Calculated properties

Formula; Space group; System; Method; Average volume per atom [Å³/atom]
Ga3PAsSb; P3m1; -0.75% biaxial strain in the (0001) plane; DFT-LDA; 22.9
W3VS4Te4; #6; -; PBE+D3(BJ); 21.2